Calculated properties

Compound; System; Method; Remark; Spin-up minus spin-down s-electron count in the atomic PAW sphere [electrons]; p-electron spin moment of the atom within its PAW sphere [electrons]; d-orbital spin population in the atom's PAW sphere [electrons]
InGaZnO4 in a low-density amorphous state at 5.53 g/cm³; "In atom (neighbours O at 2.09, 2.10, 2.23 and 2.31 Å; nearest metal In at 3.10 Å; 1.72 Å from the defect) with the most spin in its sphere at an O vacancy holding one H (charge 0; as H on metal; the missing O was bonded to 2 In and 1 Ga; nearest metals In at 1.7 Å, In at 2.1 Å, Ga at 2.9 Å, Zn at 3.0 Å and Ga at 3.1 Å)"; r2SCAN; "a learned potential made the glass; it may ionize in a larger cell; this form is never the stable one in HSE06"; 0.140; 0.087; 0.005